Simulation summary

| Formula | Symmetry | System | Theory | Remark | Result |
|---|---|---|---|---|---|
| tetragonal In5CoY | P4/mmm, tetragonal | - | r²SCAN | - | V/N 22 Å^3/atom |
| tetragonal Ca4Ba2P2SbAs | I4mm, tetragonal | - | r²SCAN | - | ΔHf -1.2 eV/atom |
| trigonal TiAgRbF6 | P312, trigonal | - | GGA-PBEsol | doubtful: two programs disagree under PBEsol | birefringence Δn (ne − no) -0.123 |
| Cd4HgSeTe4 | I-4 | - | PBEsol+D3(BJ) | doubtful: it includes the strain energy of another functional's geometry | ΔHf -0.3 eV/atom |
| CsTlBr2 | R-3m | - | GGA-PBEsol | - | V/N 40 Å^3/atom |
| tetragonal In4AgNi | P4/mmm, tetragonal | - | GGA-PBEsol | - | resistivity ρ at 300 K 7 micro-ohm cm |
| cubic InZnAgAu | F-43m, cubic | - | r²SCAN | - | D(E) averaged from about 0.2 eV below to about 0.2 eV above EF 0.195 states/eV per atom; mean Fermi speed 15.02 10⁵ m/s |
| tetragonal WIn3Te2 | I4/mmm, tetragonal | - | HSE | - | ΔHf 0.5 eV/atom |
| Pd5PtAg2 | Immm | - | PET-MAD-S 1.6 (machine-learned potential) | - | V/N 15 Å^3/atom |
| cubic Al8HgCu3 | Pm-3m, cubic | - | GGA-PBEsol | - | bulk elastic modulus 97 GPa |
| monoclinic AgCuSc2Se4 | Cm, monoclinic | at 3 GPa | HISS | - | calculated band-gap energy 2.1 eV |
| B4P2BiSb | P-4m2 | - | HSE | without LO-TO splitting | highest Γ-point phonon frequency 727 cm^-1 |